HSE gives monoclinic Cs2LaYO4 (P2/m) a volume of 20 Å³ per atom.
PBEsol+D3(BJ) gives cubic CsH (caesium hydride) (Fm-3m) (in the RbH lattice) a computed smallest direct gap of 1.586 eV.